Computed values

crystal & symmetry & case & functional & remark & result \\
\hline
PdAl & P2₁3, #198 & nearest-neighbor Cᵢ–Va_Al pair & RPBE & not checked against measurements & formation energy relative to the most stable C site in the extreme Pd-rich limit, where a native defect has zero formation energy 0.24 eV; formation energy relative to the most stable C site in the extreme Al-rich limit, where a native defect has zero formation energy 1.69 eV; defect formation energy relative to the lowest-energy C site, with chemical potentials halfway between their extremes 0.97 eV \\
trinickel silicide & Pm3̄m, #221 & nearest-neighbor Cᵢ–Va_Ni pair & DFT (r2SCAN) & not checked against measurements & formation energy relative to the most stable C site in the extreme Ni-rich limit, where a native defect has zero formation energy 1.21 eV; formation energy relative to the most stable C site in the extreme Si-rich limit, where a native defect has zero formation energy 0.68 eV; defect formation energy relative to the lowest-energy C site, with chemical potentials halfway between their extremes 0.95 eV \\
copper dialuminide & I4/mcm, #140 & nearest-neighbor Cᵢ–Va_Cu pair & RPBE & not checked against measurements & formation energy relative to the most stable C site in the extreme Cu-rich limit, where a native defect has zero formation energy 0.91 eV; formation energy relative to the most stable C site in the extreme Al-rich limit, where a native defect has zero formation energy 0.16 eV; defect formation energy relative to the lowest-energy C site, with chemical potentials halfway between their extremes 0.54 eV \\
Al₅Mo & R3̄c, #167 & reconfigured defect derived from C substituting for Mo & RPBE & not checked against measurements; a host atom left its site as it relaxed & formation energy relative to the most stable C site in the extreme Al-rich limit, where a native defect has zero formation energy 0.00 eV; formation energy relative to the most stable C site in the extreme Mo-rich limit, where a native defect has zero formation energy 2.28 eV; defect formation energy relative to the lowest-energy C site, with chemical potentials halfway between their extremes 1.05 eV \\